Calculated properties

crystal & symmetry & case & method & remark & mean electron mass [electron masses] \\
\hline
CsNa$_{2}$TaS$_{4}$ & I$\bar{4}$2m, No. 121 & - & PBEsol & - & 1.02 \\
Zn$_{5}$SSe$_{3}$Te & R3m, No. 160 & - & PBEsol+D3(BJ) & - & 0.09 \\
Ca$_{2}$MgPAs & Cmc2$_{1}$, No. 36 & - & HSE06 & - & 0.35 \\
In$_{4}$Al$_{2}$P$_{3}$As$_{3}$ & R3, No. 146 & - & PBEsol & - & 0.07 \\
NaAgZnCdIn$_{2}$S$_{6}$ & Pm, No. 6 & - & MVS & - & 0.23 \\
SnCd3Se4 & I-42m & - & WC & - & 0.31 \\
HfSeH$_{2}$ & R$\bar{3}$m, No. 166 & two-dimensional structure, 2 layers & PBEsol & - & 0.69 \\
SnGeS2Se2 & P21/m & - & LDA & doubtful: the gap is so narrow that the bands may be inverted & 0.29 \\
zinc cyanamide (ZnCN$_{2}$) & I$\bar{4}$2d, No. 122 & - & HSE06 & - & 0.79 \\
SnPbCd$_{2}$Br$_{4}$I$_{4}$ & P$\bar{1}$, No. 2 & - & r2SCAN+rVV10+SOC & - & 0.62 \\
BaSrW$_{2}$O$_{8}$ & I$\bar{4}$m2, No. 119 & - & HISS+SOC & - & 1.01 \\
Cs$_{2}$Rb$_{2}$AgAuP$_{2}$ & C2, No. 5 & - & PBEsol & - & 0.43 \\
LaAlWO$_{6}$ & P312, No. 149 & - & r2SCAN+D3(BJ) & - & 1.27 \\
BaSrCa$_{4}$O$_{6}$ & C2/m, No. 12 & - & WC & doubtful & 0.60 \\
BaTiAsPO$_{8}$ & P3, No. 143 & - & mBJ & doubtful & 5.74 \\
lead(II) oxide (PbO) & Pnma, No. 62 & two-dimensional structure, 1 layer & vdW-DF & doubtful & 0.30 \\
Cs4Pb2Cl4IBr3 & Amm2 & - & BEEF-vdW & - & 0.38 \\
MgZn$_{4}$Cd$_{3}$S$_{2}$Se$_{2}$Te$_{4}$ & P1, No. 1 & - & r2SCAN & - & 0.13 \\
Be$_{3}$HgZn$_{2}$Te$_{6}$ & Cm, No. 8 & - & PBEsol & doubtful & 0.39 \\
FrAgSnCl4F2 & C2 & - & HSE06 & - & 0.66 \\
SnHgSe$_{2}$ & R3m, No. 160 & - & LDA & - & 0.38 \\
Mg$_{4}$SnGeO$_{8}$ & Cm, No. 8 & - & WC & - & 0.31 \\
Cd$_{4}$ZnHgTe$_{6}$ & P1, No. 1 & - & r2SCAN & - & 0.07 \\
Sb$_{6}$S$_{2}$Te$_{7}$ & C2/m, No. 12 & - & GAM & - & 0.20 \\